Calculated properties

## thortveitite (Sc₂Si₂O₇), ε_biax = -1% in the (001) plane
PBE results
CBM effective mass: 2.06 m_0

## Ta₂MoOs [Fm3̄m], ε_biax = -1.5% in the (001) plane
SevenNet-l3i5 (machine-learned potential) results
frequency of the lowest Γ-point optical mode (negative values denote imaginary frequencies): 107.8 cm-1